compound  space group  system  method  remark  result
3-atom Ru nanocluster on the CH₃-capped Si(111) surface, one CH₃ per top Si atom  -  lowest form found, unreacted with the surface  DFT-PBEsol  the same calculation in r2SCAN+rVV10 missed its lab check; may include a change of the surface itself; an atom lies within the surface; includes the cost of raising sunken adatoms to the surface; rests on an intact structure that is metastable against reacting with the surface  cluster binding energy per atom vs. separated adatoms on the surface (positive = bound) -2.99 eV
clean ruthenium (0001) surface  -  RuO4 adsorbed on a full inhibitor layer of 1,3-dimethylimidazol-2-ylidene (bound by IMe → C5H7N2* + ½ H2; 3.8 per nm²), 1.57 nm² cell  transition-state theory on optB88-vdW//r2SCAN+rVV10  not checked against measurements; the adsorbed precursor is ionized, so this holds only at about one per cell; with estimated vibrations  activation energy for molecular desorption from the Arrhenius equation at 250 °C 1.98 eV; log10[k_des,mol (s⁻¹)] at 150 °C -8.2; log10[k_des,mol (s⁻¹)] at 250 °C -3.7; log10[k_des,mol (s⁻¹)] at 350 °C -0.7
cubic ZnS  F-43m  1/2[1-10](110) slip  LDA on r2SCAN geometries  not checked against measurements  γ_usf, relaxed parallel as well as perpendicular to the slip plane 1146 mJ/m²
gaseous GeH2Cl2  -  name: dichlorogermane  CCSD(T)//ωB97X-D3(BJ)  -  vertical IE 11.59 eV